Simulation summary

Task: estimate the Boltzmann equation in r2SCAN+rVV10 result for Si$_{2}$Se (Cmcm).
Answer: average phonon linewidth-to-frequency ratio at 300 K from the Boltzmann transport equation with r2SCAN 0.63 %